DFT results

partially Br-substituted Ge(110):H (one H per top Ge atom, 8.8 H nm⁻² exchanged for Br), reaction H(surface) + HBr(g) → Br(surface) + H2(g), 1.36 nm^2 surface supercell | RPBE//r2SCAN+rVV10 (remark: r2SCAN+rVV10 missed its lab check on metals; a rebuilt layer, which a real surface needn't reach) | average reaction energy from zero to this coverage: -0.32 eV | mean differential reaction energy over the coverage step from 6.6 per nm² to this coverage: -0.15 eV
initially bare tetragonal SrTiO3(001), TiO2-ended, after replacing 5.0 O per nm² by 2 Br each, reaction O(surface) + Br2(g) → 2 Br(surface) + 1/2 O2(g), 1.21 nm² cell | RPBE//r2SCAN+rVV10 (remark: not checked against measurements; a rebuilt layer, which a real surface needn't reach) | average reaction energy from zero to this coverage: 0.57 eV
initially clean, unterminated 4H-SiC(11$\bar{2}$0) after adsorbing 3.7 nm⁻² of F, reaction HF(g) → F(surface) + 1/2 H2(g), 1.07 nm^2 surface supercell | HSE06//r2SCAN+rVV10 (remark: r2SCAN+rVV10 missed its lab check on metals) | average reaction energy from zero to this coverage: -1.60 eV